First-principles data

With r²SCAN + spin-orbit coupling, we obtain for p-type carriers in Pb2(BO3)Br [P321, #150] a Seebeck coefficient α for a doping density of 1e+18/cm³ at 900 K of 787 uV/K, a Seebeck coefficient α for a doping density of 1e+19/cm³ at 900 K of 588 uV/K, a Seebeck coefficient α for a doping density of 1e+20/cm³ at 900 K of 391 uV/K and a Seebeck coefficient α for a doping density of 1e+21/cm³ at 900 K of 196 uV/K.

Calculations on p-type carriers in ordered GaSb0.75As0.25 [P-43m, #215] with r²SCAN + spin-orbit coupling (remark: The undoped crystal's own electrons and holes change the coefficient by 10 μV/K or more up to 10¹⁹ per cm³ at 300 K, up to 10¹⁹ at 600 K and up to 10²⁰ at 900 K, and the second set's often at heavier doping and lower temperature too. Those values, of which some even have their sign reversed, hang on the overlap, and on giving electrons and holes the same relaxation time. r2SCAN can close a real gap. HSE06 gives these bands a gap of 0.27 eV) yield a Seebeck coefficient α for a doping density of 1e+18/cm³ at 900 K of -4 uV/K, a Seebeck coefficient α for a doping density of 1e+19/cm³ at 900 K of 31 uV/K, a Seebeck coefficient α for a doping density of 1e+20/cm³ at 900 K of 152 uV/K and a Seebeck coefficient α for a doping density of 1e+21/cm³ at 900 K of 78 uV/K.

Calculations on holes in CaSn4Te5 [Immm] with r²SCAN + spin-orbit coupling (remark: The undoped crystal's own electrons and holes change the coefficient by 10 μV/K or more up to 10¹⁸ per cm³ at 600 K and up to 10¹⁹ at 900 K, and the second set's often at heavier doping and lower temperature too. Those values hang on the gap, and on giving electrons and holes the same relaxation time. r2SCAN usually makes a gap too narrow. HSE06 gives these bands a gap of 0.40 eV) yield a Seebeck coefficient α for a doping density of 1e+18/cm³ at 900 K of 83 uV/K, a Seebeck coefficient α for a doping density of 1e+19/cm³ at 900 K of 239 uV/K, a Seebeck coefficient α for a doping density of 1e+20/cm³ at 900 K of 200 uV/K and a Seebeck coefficient α for a doping density of 1e+21/cm³ at 900 K of 85 uV/K.

With r²SCAN + spin-orbit coupling, we obtain for p-type carriers in double perovskite Cs2NaBiCl6 a Seebeck coefficient α for a doping density of 1e+18/cm³ at 900 K of 775 uV/K, a Seebeck coefficient α for a doping density of 1e+19/cm³ at 900 K of 577 uV/K, a Seebeck coefficient α for a doping density of 1e+20/cm³ at 900 K of 378 uV/K and a Seebeck coefficient α for a doping density of 1e+21/cm³ at 900 K of 171 uV/K.

Calculations on conduction electrons in Ca-Ag-Bi compound CaAgBi [P6_3/mmc, #194] with r²SCAN + spin-orbit coupling (remark: The undoped crystal's own electrons and holes change the coefficient by 10 μV/K or more up to 10²⁰ per cm³ at 300 K, up to 10²¹ at 600 K and up to 10²¹ at 900 K, and the second set's often at heavier doping and lower temperature too. Those values hang on the overlap, and on giving electrons and holes the same relaxation time. r2SCAN can close a real gap. HSE06 gives these bands no gap) yield a Seebeck coefficient α for a doping density of 1e+18/cm³ at 900 K of -72 uV/K, a Seebeck coefficient α for a doping density of 1e+19/cm³ at 900 K of -73 uV/K, a Seebeck coefficient α for a doping density of 1e+20/cm³ at 900 K of -81 uV/K and a Seebeck coefficient α for a doping density of 1e+21/cm³ at 900 K of -79 uV/K.

With r²SCAN + spin-orbit coupling, we obtain for p-type carriers in stannite-type Cu2ZnSiSe4 (remark: The undoped crystal's own electrons and holes change the coefficient by 10 μV/K or more up to 10¹⁸ per cm³ at 900 K, and the second set's often at heavier doping and lower temperature too. Those values hang on the gap, and on giving electrons and holes the same relaxation time. r2SCAN usually makes a gap too narrow. HSE06 gives these bands a gap of 1.50 eV) a Seebeck coefficient α for a doping density of 1e+18/cm³ at 900 K of 274 uV/K, a Seebeck coefficient α for a doping density of 1e+19/cm³ at 900 K of 530 uV/K, a Seebeck coefficient α for a doping density of 1e+20/cm³ at 900 K of 345 uV/K and a Seebeck coefficient α for a doping density of 1e+21/cm³ at 900 K of 178 uV/K.

With HSE06 + spin-orbit coupling, we obtain for p-type carriers in lanthanum tantalum oxide (LaTa3O9) [C2/m, #12] a Seebeck coefficient α for a doping density of 1e+18/cm³ at 900 K of 803 uV/K, a Seebeck coefficient α for a doping density of 1e+19/cm³ at 900 K of 605 uV/K, a Seebeck coefficient α for a doping density of 1e+20/cm³ at 900 K of 407 uV/K and a Seebeck coefficient α for a doping density of 1e+21/cm³ at 900 K of 211 uV/K.

With HSE06 + spin-orbit coupling, we obtain for p-type carriers in niobium oxide (Nb2O3) [R-3, #148] a Seebeck coefficient α for a doping density of 1e+18/cm³ at 900 K of 229 uV/K, a Seebeck coefficient α for a doping density of 1e+19/cm³ at 900 K of 239 uV/K, a Seebeck coefficient α for a doping density of 1e+20/cm³ at 900 K of 224 uV/K and a Seebeck coefficient α for a doping density of 1e+21/cm³ at 900 K of 73 uV/K.